{"formula": "Hf0.5Zr0.5O2 (polar orthorhombic Pca2₁) doped with Mg on 3.12% of the cation sublattice and charge-balanced by vacancies on 1.56% of O sites", "case": "(111) film at -1% biaxial strain, one quasi-random Zr16Hf15MgO63 cell", "xc": "r²SCAN+rVV10", "mean Born effective charge of Mg [e]": 2.25, "mean Born effective charge of Hf [e]": 5.21, "mean Born effective charge of Zr [e]": 5.30, "mean Born effective charge of O [e]": -2.62}